Simulation summary

Crystal  Space group  System  Functional  Remark  Kink formation energy E_k [meV]  Estimated mean separation of thermally excited kinks (25 °C, independent-kink approximation) [nm]  Estimated mean separation of thermally excited kinks (200 °C, independent-kink approximation) [nm]  Estimated mean separation of thermally excited kinks (400 °C, independent-kink approximation) [nm]
Rh  #225  kink in the close-packed A ledge with a square microfacet on the (111) surface plane, unreconstructed, from the vicinal (15 13 23) surface with kinks 12.0 Å apart and terraces 8.7 Å wide  LDA on rescaled PBEsol geometries  the same calculation in r2SCAN+rVV10 missed its lab check; not converged with the slab's thickness or the k-mesh  251  2300  63  10
Cu  #225  kink in a step parallel to the [11̄0] direction on the (110) facet, unreconstructed, from the vicinal (10 11 -2) surface with kinks 10.1 Å apart and terraces 9.4 Å wide  RPBE on rescaled PBEsol geometries  the same calculation in r2SCAN+rVV10 missed its lab check; not converged with the slab's thickness or the k-mesh  138  27  4.0  1.6
Al  Fm-3m  kink in the A step (close-packed, with a square microfacet) on the (111) surface, unreconstructed, from the vicinal (9 7 13) surface with kinks 7.1 Å apart and terraces 9.5 Å wide  PBEsol  the same calculation in r2SCAN+rVV10 missed its lab check; not converged with the slab's thickness or the k-mesh  81  3.6  1.3  0.86